DFT results

gaseous W(NtBu)2(NMe2)2⁺, doublet, cation of: bis(tert-butylimido)bis(dimethylamido)tungsten (BTBMW) / ωB97X-D3(BJ) / lowest Hirshfeld spin population on one tert-butylimido ligand: 0.01 / highest Hirshfeld spin population on one tert-butylimido ligand: 0.33 / minimum Hirshfeld-partitioned net spin population of an N(CH₃)₂ ligand: 0.05 / highest Hirshfeld spin population of any NMe2 group: 0.74